Calculated properties

Task: estimate the DFT (r2SCAN) result for Ba3MgGe2 in Pn-3m (remark: doubtful: the cell and its end members may not have kept one structure).
Answer: formation energy referenced to the Fm-3m phases of Mg2Ge and Ba2Ge 163.9 meV/atom